Simulation summary

According to DFT-r2SCAN, the (11̄1) face of triclinic CoPd₇Si₈ (No. 2) has a r2SCAN-calculated energy of nondissociative adsorption of N₂ of -0.37 eV.
According to DFT-r2SCAN, the (201̄) face of monoclinic Ca₂ZnGa₃ (No. 8) has a r2SCAN-calculated energy of nondissociative adsorption of N₂ of -0.28 eV.
According to DFT-r2SCAN, the (211) surface of Ti6PdGe (Pm-3) has a r2SCAN-calculated energy of nondissociative adsorption of N₂ of -4.13 eV.
At the DFT-r2SCAN level, the (112̄1) face of hexagonal TmAgSi (No. 189) shows a r2SCAN-calculated energy of nondissociative adsorption of N₂ of -0.93 eV.
At the DFT-r2SCAN level, the (111) face of cubic MnIr₇ (No. 225) shows a r2SCAN-calculated energy of nondissociative adsorption of N₂ of -0.62 eV.
At the DFT-r2SCAN level, the (100) face of tetragonal CaIr₂GaGe (No. 107) shows a r2SCAN-calculated energy of nondissociative adsorption of N₂ of -0.90 eV.
At the DFT-r2SCAN level, the (101̄1) face of AlB2-type hafnium diboride (No. 191) shows a r2SCAN-calculated energy of nondissociative adsorption of N₂ of -0.59 eV.